When a Zr atom (bonded to 4 N, and to O of the surface) of intact adsorbed Zr(NMe2)4 on amorphous InGaZnO4 bearing 6.9 OH groups per square nanometer (coverage 0.86 per nm²) is calculated with r2SCAN ΔSCF on r2SCAN+rVV10 geometries (remark: not checked against measurements; one small patch, and a learned potential made the glass; the surface is metastable, as it has a lower form; at best metastable, as a reacted form is lower; less sure for a transition metal in a compound), the core-level Zr 3d5/2 binding-energy shift (relative to Zr bonded to 4 N in gaseous Zr(NMe2)4) is 0.23 eV, the initial-state part of the Zr 3d5/2 shift (relative to Zr bonded to 4 N in gaseous Zr(NMe2)4) is 1.10 eV and the final-state (screening) part of the Zr 3d5/2 shift (relative to Zr bonded to 4 N in gaseous Zr(NMe2)4) is -0.87 eV.